At the r2SCAN+rVV10 with HSE06 band edges level, a GdScO3(001)/hexagonal Si3N4(10-10) stack (remark: 4f levels left out) shows a ΔEv (GdScO3 relative to Si3N4) of -1.80 eV and a ΔEc (GdScO3 relative to Si3N4) of -1.30 eV.
According to r2SCAN+rVV10, Co2Si(100) deposited on Bi2O2Se(112) (remark: this method failed a lab check: work of separation) has a work of separation (WoS) of 2.15 J/m².
According to r2SCAN+rVV10 with HSE06 band edges, ScAl3(110) on a Ga2AsP(100) [zincblende (110)] substrate (remark: this method failed a lab check: a barrier's change between two metals on one substrate) has an n-type SBH of 1.26 eV and a p-type SBH of 0.50 eV.
At the r2SCAN+rVV10 level, Bi2O2Se(112) deposited on BaO2(110) shows a work of separation (WoS) of 0.62 J/m², a minimum interfacial distance of 2.44 Å and an interfacial dipole of 1.30 eV.
At the r2SCAN level, amorphous SiO2/largely crystalline HfO2 with a mixed oxide layer of 75% Sm and 25% Rb (remark: a learned potential made the glass) shows a Vt shift of -0.799 V, a thickness gain of 2.823 Å and a (E − E_crystalline oxide) per cation of -0.586 eV.
At the r2SCAN+rVV10 level, a Co(0001) coating on Ta2O5(111) shows an equilibrium interfacial distance d0 of 1.64 Å.
According to r2SCAN+rVV10, a Fe(110) coating on MoN-ended MoN(11−20) has an interfacial cleavage energy of 3.89 J/m², a work of adhesion Wad (at most 2γ_metal) of 3.89 J/m², a contact angle (CA) of 68 deg and an equilibrium interfacial distance d0 of 1.74 Å.
According to r2SCAN+rVV10 with HSE06 band edges, Ta(110) on a Co3O4(110) substrate (remark: this method failed a lab check: a barrier's change between two metals on one substrate) has an n-type SBH of 1.45 eV and a p-type SBH of 1.76 eV.
According to r2SCAN+rVV10, a Cr(110) coating on Ni2Si(101) has an interfacial cleavage energy of 4.22 J/m², a work of adhesion Wad (at most 2γ_metal) of 4.22 J/m², a contact angle (CA) of 70 deg and an equilibrium interfacial distance d0 of 1.65 Å.
At the a dielectric-dependent hybrid + SOC level, the β-(AlxGa1−x)2O3 (x = 0.125)–β-Ga2O3 heterointerface grown on β-Al1.25Ga0.75O3(010) (remark: this method failed a lab check: barrier for holes) shows a ΔEv (β-Al0.25Ga1.75O3 relative to β-Ga2O3) of 0.020 eV.
According to r2SCAN+rVV10, Be(0001) deposited on Te(10-10) has a minimum interfacial distance of 2.42 Å and an interfacial dipole of 0.69 eV.
According to r2SCAN+rVV10, NbSb2(20-1) deposited on TbHg(100) has a work of separation (WoS) of 2.90 J/m², a minimum interfacial distance of 2.94 Å and a contact potential of 1.43 eV.
At the r2SCAN+rVV10 level, Fm-3m Co(110) on Immm Sr2PdO3(001) (remark: this method failed a lab check: work of separation) shows a work of separation (WoS) of 1.76 J/m².
According to r2SCAN+rVV10 with HSE06 band edges, a hexagonal BN(0001)/HfSiO4(101) stack has a ΔEv (BN relative to HfSiO4) of 0.02 eV and a ΔEc (BN relative to HfSiO4) of -1.76 eV.
According to HSE06, B substituting for Al or Ga at the AlAs/GaAs(001) interface (1.56 x 10^14 cm^-2) has an interfacial segregation energy relative to bulk GaAs of 0.00 eV, an interfacial segregation energy relative to bulk AlAs of -0.15 eV, an energy change on moving the impurity from the interior of GaAs to the interior of AlAs of 0.15 eV and a shift of the VBO and CBO (AlAs − GaAs) of 0.00 eV.
According to a dielectric-dependent hybrid + SOC, the BaSnO3–La0.5Bi0.5Al0.25Sc0.75O3 heterointerface grown on NdScO3(001) (remark: this method failed a lab check: barrier for electrons) has a ΔEc (La0.5Bi0.5Al0.25Sc0.75O3 relative to BaSnO3) of 1.724 eV.
At the r2SCAN+rVV10 level, BAs(111)B deposited on ScAl3N4(010) [wurtzite (11-20)] shows a work of separation (WoS) of 1.83 J/m², a minimum interfacial distance of 1.31 Å and an interfacial dipole of 2.04 eV.
At the r2SCAN with HSE06 band edges level, the BeCu/3C-SiC(001) metal-semiconductor junction (remark: this method failed its lab check) shows an n-type SBH of 0.57 eV and a p-type SBH of 1.65 eV.
At the r2SCAN level, B substituting for Ga or In at the In0.5Ga0.5As/InP(001) interface (1.43 x 10^14 cm^-2) shows a dopant energy on the In sublattice deep inside InP, relative to the primary interface site of 0.11 eV, an energy at the In site in the seventh atomic layer of InP relative to the main interface site of 0.10 eV, an energy of the impurity replacing In in the third atomic layer of InP with respect to the main interface site of 0.00 eV, an energy on the In site in the first atomic layer of InP relative to the main interface site of 0.02 eV, a dopant energy on the Ga lattice site in the second In0.5Ga0.5As atomic layer from the interface, relative to the primary interface site of 0.09 eV and a dopant energy on the In sublattice deep inside In0.5Ga0.5As, relative to the primary interface site of 0.19 eV.
At the r2SCAN+rVV10 level, bilayer As (group 64) (remark: this method failed a lab check: normal stiffness) shows an out-of-plane interlayer force constant per unit area of 88.7 GPa/nm.
According to r2SCAN+rVV10, TiN(001) on ZrO2-ended BaZrO3(001) (cubic perovskite structure) has an equilibrium interfacial distance d0 of 2.23 Å.
According to HSE06 + SOC, the GaAs–Si1−xGex (x = 0.96875) heterointerface grown on GaAs(110) (remark: this method failed a lab check: barrier for electrons) has a ΔEc (Si0.03125Ge0.96875 relative to GaAs) of -0.017 eV.
At the HSE06 level, As_(Ge,Si) at the CoSi2(001)/Si0.5Ge0.5(001) interface (1.62 x 10^14 cm^-2) (remark: a nearly equal site gives another shift; the contact is strongly strained; an idealized interface; the same calculation in r2SCAN failed its lab check) shows a dopant energy on the Ge sublattice deep inside Si0.5Ge0.5, relative to the primary interface site of 0.85 eV, an energy of the impurity replacing Si in the third atomic layer of Si0.5Ge0.5 with respect to the main interface site of 0.47 eV, an energy on the Ge site in the first atomic layer of Si0.5Ge0.5 relative to the main interface site of 0.02 eV, an energy on the Si site in the first atomic layer of CoSi2 relative to the main interface site of 0.00 eV and a dopant energy on the Si sublattice deep inside CoSi2, relative to the primary interface site of 0.54 eV.
At the dielectric-dependent PBE0 level, amorphous Sc2O3 on Si3Ge (remark: a learned potential made the glass; this method failed its lab check) shows a calculated Eg (insulator) of 5.777 eV.
At the r2SCAN+rVV10 level, Fm-3m Au(111) on Pnma Cd2GeAs4(001) (remark: this method failed a lab check: work of separation) shows a work of separation (WoS) of 1.18 J/m².
According to r2SCAN with HSE06 band edges, ReSi on Si(001), with segregated Ti (remark: this method failed its lab check) has an n-type SBH of 0.67 eV and a p-type SBH of 0.45 eV.
At the r2SCAN+rVV10 level, NbP(103) deposited on La2Si2O7(100) shows a minimum interfacial distance of 2.07 Å and an interfacial dipole of 1.19 eV.
At the r2SCAN+rVV10 with HSE06 band edges level, a CoAl(110) coating on AlF3(10−10) shows an n-type SBH of 2.63 eV.
According to r2SCAN+rVV10, Ti5Si3(10-10) deposited on As2Te3(001) (remark: this method failed a lab check: work of separation) has a work of separation (WoS) of 3.10 J/m².
According to r2SCAN+rVV10, Pd3Sn(110) deposited on cubic CdS(110) has a minimum interfacial distance of 2.36 Å and an interfacial dipole of -0.36 eV.
According to HSE06, Ge_Si at the NiSi(100)/Si(111) interface (1.3 x 10^14 cm^-2) (remark: an idealized interface; the same calculation in r2SCAN failed its lab check) has a ΔΦBn (doped − undoped) of -0.01 eV.
According to r2SCAN+rVV10, P42/mnm GeO2(100) on P3121 Te(10-10) has a work of separation (WoS) of 0.35 J/m², a minimum interfacial distance of 3.10 Å and an interfacial dipole of 1.07 eV.